{"compound": "amorphous SiO2 with a surface OH density of 4.1 nm⁻²", "system": "reaction O-H* + Si2Cl6 → O-SiCl3* + SiHCl3 (first ligand exchange; SiCl3 = trichlorosilyl), in-plane supercell area of 1.45 nm²", "method": "transition-state theory on HSE06-D3(BJ)//r²SCAN+rVV10 with a ωB97M-V cluster correction", "remark": "r2SCAN+rVV10 missed its lab check on barriers; a lower path may exist; one patch of a glass that a learned potential made", "log10 of the rate of crossing the barrier in s⁻¹ (from the gas at 1 Torr, per free site, 100 °C)": -10.9, "log10 of the rate of crossing the barrier in s⁻¹ (from the gas at 1 Torr, per free site, 200 °C)": -8.7, "log10 of the rate of crossing the barrier in s⁻¹ (from the gas at 1 Torr, per free site, 300 °C)": -7.2, "log10 of the rate of crossing the barrier in s⁻¹ (from the gas at 1 Torr, per free site, 400 °C)": -6.2, "log10 of the rate constant of crossing the barrier in s⁻¹ (from the adsorbed state, 100 °C)": -9.9, "log10 of the rate constant of crossing the barrier in s⁻¹ (from the adsorbed state, 200 °C)": -5.4}
{"compound": "cubic CSi", "space_group": "No. 216", "system": "under uniaxial tension along [210], all other stress components relaxed", "method": "r2SCAN", "distance between the Si-C neighbours that the load stretches most (at 12.5% tensile strain) [Å]": 1.997, "distance between the Si-C neighbours that the load stretches most (at 15% tensile strain) [Å]": 2.025, "distance between the Si-C neighbours that the load stretches most (at 17.5% tensile strain) [Å]": 2.055, "distance between the Si-C neighbours that the load stretches most (at 20% tensile strain) [Å]": 2.086, "distance between the Si-C neighbours that the load stretches most (at 22.5% tensile strain) [Å]": 2.117, "distance between the Si-C neighbours that the load stretches most (at 25% tensile strain) [Å]": 2.148}
{"compound": "HfZrO4", "space_group": "Pc", "system": "Sc on Hf's site next to a vacancy of O, on the O site with 2 Hf + 1 Zr neighbours at a mean 2.11 Å, net spin 0 μB at charge +1 and 1 μB at charge 0", "method": "DD-r²SCAN", "remark": "such values missed their lab check", "emission width at 0 K (electron capture at charge +1) [eV]": 0.50}
{"compound": "(0001) face of wurtzite-structure ZnO after hydroxylation, carrying 5.6 OH bridges per nm²", "system": "surface O atom (bonded to Zn, and to C of the adsorbate; accepting an H bond from O; 0.7 Å above the adsorbate-free surface's top heavy atom) beside intact adsorbed Mo(CO)6, θ = 0.92 nm⁻²", "method": "r²SCAN on r²SCAN+rVV10 geometries", "remark": "the slab has an unscreened polarization field; a bond of the surface opens", "Bader charge of O (ground state) [e]": -1.26, "Bader charge of O (with the core hole, counting its charge) [e]": -0.76}
{"compound": "beta-Ga2O3 (010) (clean surface)", "system": "surface Ga atom (bonded to 3 O, and to Cl of the adsorbate; 0.3 Å below the adsorbate-free surface's top heavy atom) beside reacted MoO2Cl2 (split into ClMoO2 (on Ga and O) and Cl (on Ga)), θ = 0.73 nm⁻²", "method": "r²SCAN ΔSCF on r²SCAN+rVV10 geometries", "remark": "its lab check passed, but had no case like this; the surface is metastable, as it has a lower form; other products may be lower", "core-level Ga 2p3/2 binding-energy shift (relative to the substrate's own line) [eV]": 0.16, "initial-state part of the Ga 2p3/2 shift (relative to the substrate's own line) [eV]": 0.25, "final-state (screening) part of the Ga 2p3/2 shift (relative to the substrate's own line) [eV]": -0.09}
{"compound": "MFM capacitor at V = 0 (film: Pca21 Hf0.5Zr0.5O2 (001), both electrodes: TiN (111) with N termination)", "system": "8 cation planes thick, ordered alloy, rock-salt TiN strained to fit the film, abrupt single-domain model, polarization counted from cubic fluorite, with 1 O removed for each outermost cation at its top interface, at the top electrode", "method": "TASK on r²SCAN+rVV10 geometries", "remark": "the same calculation in r2SCAN+rVV10 missed its lab check; an electrode reconstructed; includes any change in the interface's bonding", "change in the electron barrier on polarization switching (pointing away from the electrode minus toward it) [eV]": 1.89}
{"compound": "bare WC(0001), ending in W", "system": "ordered monolayer of the amine C10H6F17N (R-NH2 → RNH2*, R = 1H,1H,2H,2H-perfluorodecyl)", "method": "optB88-vdW on rev-vdW-DF2 geometries", "remark": "this kind of calculation missed its lab check", "packing density with the lowest energy per molecule (out of 2.28, 2.73 and 3.42) [molecules/nm²]": 3.42}
{"compound": "amorphous InGaZnO_x (In/Ga/Zn molar ratio 1/4/1)", "system": "Ga atom (neighbours O at 1.84, 1.87 and 1.93 Å; H at 1.58 Å; nearest metal In at 3.05 Å; 1.58 Å from the defect) at an O vacancy holding one H (charge +1; as H on metal; the missing O was bonded to 1 In, 2 Ga and 1 Zn; nearest metals Ga at 1.8 Å, In at 2.3 Å, Ga at 2.8 Å, Zn at 2.9 Å and Zn at 3.2 Å)", "method": "HSE06 ΔSCF on r²SCAN geometries", "remark": "not checked against measurements; a learned potential made the glass; without the cell's charged background, about 0.2 eV higher per unit of positive charge", "core-level Ga 2p binding-energy shift (relative to its element's mean in the defect-free film) [eV]": 0.53}